Simulation summary

Task: estimate the harmonic transition-state theory on optB88-vdW//rev-vdW-DF2 result for the reaction Ru(cyclo[C(CH2CH2)CHCHCHCH])(EtCp)* → Ru(EtCp)* + cyclo[C(CH2CH2)CHCHCHCH]* on Ru(10-11) (remark: the same calculation in rev-vdW-DF2 missed its lab check on barriers).
Answer: log10 of the rate constant of the forward reaction in s⁻¹ at 200 °C 11.5, log10 of the rate constant of the forward reaction in s⁻¹ at 300 °C 11.8, log10 of the rate constant of the forward reaction in s⁻¹ at 400 °C 12.0 and lg(k_rev/s⁻¹) at 300 °C, site-normalised, unit coverages 4.5

Q: What does harmonic transition-state theory on RPBE//rev-vdW-DF2 give for Si2H6* + F* → SiH3SiH2* + HF* over Mo(110) at an F precoverage of 10.7 per nm² (slab area 1.12 × 10⁻¹⁴ cm² per cell) (remark: the layer rearranges into a higher form than its reference, and a lower one may exist; an adsorbed state may be short-lived; it may split as it lands; the layer has a lower arrangement that the search missed; a lower minimum lies just before the saddle)?
A: The base-10 logarithm of the per-site forward rate constant in s⁻¹ at 200 °C and unit coverages is 1.7, the base-10 logarithm of the per-site forward rate constant in s⁻¹ at 300 °C and unit coverages is 3.5 and the base-10 logarithm of the per-site forward rate constant in s⁻¹ at 400 °C and unit coverages is 4.8.